Simulation summary

We ran DFT-HSE06 on CoNi2Al2 [I4/mmm] (remark: doubtful: it includes the strain energy of another functional's geometry) and found that its formation energy from the elements is -0.4 eV atom⁻¹.
We ran DFT-PBEsol on the (100) surface of MgNiIn [Pnma] (4.3 Å film) and found that its E_surf is 1.1 J/m2.
When a (110) thin film of Al1 Cu1 Pt1 (≈8 Å thick, Cu → Ni substitution at the outermost Cu sites) is calculated with DFT-PBEsol, the mean nearest-neighbour distance is 2.438 Å, the out-of-plane distance between the outermost atoms is 6.198 Å and the substituent–host NN distance in the slab is 2.404 Å.
When the (010) surface of Ca2N2S [C2/c] (3.9 Å film) is calculated with TM (remark: doubtful: it includes the strain energy of another functional's geometry), the E_surf is 0.9 J/m2.
When an As-for-Si substitution (AsSi) (site 1 of 4) in Fe3 Mn1 Si8 [P4/mmm, No. 123] (doped with 12.5% arsenic) is calculated with DFT-HSE06, the N(E) within ~0.4 eV of EF is 0.141 states/eV per atom, the degree of spin polarisation around EF is 11.76 %, the total spin moment ms of the cell is 0.741 μ_B and the max. atomic spin moment ms is 0.934 μ_B.
When the (010) surface of SrBiO2Cl [P21/m] (8.4 Å film) is calculated with r2SCAN+D4, the electron affinity χ is 2.0 eV.
When the (001) In1 Pd2 surface [Pnma, No. 62] (8.2 Å thin film) is calculated with DFT-r2SCAN, the E_vac − EF is 4.4 eV.
When Co3 Ni1 Sn6 Y1 [Cm, No. 8] is calculated with DFT-r2SCAN, the mean separation ⟨d⟩ between cobalt and its 8 closest neighbors is 2.618 Å and the mean separation ⟨d⟩ between nickel and its 8 closest neighbors is 2.633 Å.